When Zn2Mg2SSeTe2 [No. 6] is calculated with RPBE (remark: doubtful: it includes the strain energy of another functional's geometry), the energy of mixing from Mg4SSeTe2 and Zn4SSeTe2 in the Pm structure is 21.73 meV/atom.